FGaK₂O₂ (P3̄m1, no. 164) was studied in PBEsol (remark: without LO-TO splitting), where its top optical phonon equals 517 cm⁻¹.
Within HISS, NRu₂Zr (Cmmm, no. 65) (remark: doubtful: the k-mesh, or the interpolation on it, may be too coarse; without LO-TO splitting) is found to have a top optical phonon of 560 cm⁻¹.
Within HSE06, BaNi₂P₂ (I4/mmm, no. 139) (at 4.5 GPa) (remark: without LO-TO splitting) is found to have a top optical phonon of 356 cm⁻¹.
magnesium sulphate (MgSO₄) (Pmn2₁, no. 31) (on the lattice of CdSO4) was studied in PBEsol, where its calculated smallest direct gap equals 4.986 eV.
CuTa₃W₂ (P4/mmm, no. 123) was studied in HSE06, where its density of states within about 0.2 eV of the Fermi level equals 0.786 states/eV per atom, its shear modulus (Hill average) equals 53.16 GPa, its Young's modulus (Hill average) equals 147.6 GPa, its elastic constant C11 equals 313.3 GPa, its elastic constant C12 equals 197.1 GPa and its elastic constant C13 equals 163.9 GPa.
B2NP (Pmc21) was studied in PET-OMat-S (machine-learned potential), where its lowest optical phonon at the zone centre (negative if imaginary) equals 247.8 cm⁻¹, its mean lattice thermal conductivity at 300 K equals 107.1 W/(m K) and its mean lattice thermal conductivity at 300 K with a single isotope of each element equals 114.5 W/(m K).
Within PBEsol, Al₄IrNi₂Pt (Pmm2, no. 25) (remark: without LO-TO splitting) is found to have a top optical phonon of 353 cm⁻¹.
Within PBEsol, Mg₂Pb₂S₅Sn (R3m, no. 160) (remark: doubtful: the gap is so narrow that the bands may be inverted) is found to have a hole mass (harmonic mean over directions) of 0.278 m_e.